Simulation summary

Formula; Case; Theory; Remark; Electric quadrupole coupling constant C_Q of the O-17 nucleus [MHz]; Quadrupolar asymmetry
amorphous InGaZnO4 with a low mass density of 4.75 g cm⁻³; "O atom (neighbours Ga at 1.81 Å (which has 3 O), Ga at 1.91 Å (4 O), In at 2.22 Å (5 O); 3.14 Å from the defect) at an O vacancy (charge +2; the missing O was bonded to 1 In and 1 Ga; nearest metals In at 2.4 Å, Ga at 2.5 Å, In at 3.0 Å, Ga at 3.3 Å and Zn at 3.3 Å)"; LAK on r2SCAN geometries; "such values missed their lab check; a learned potential made the glass; includes a lasting rearrangement of the glass"; 4.62; 0.52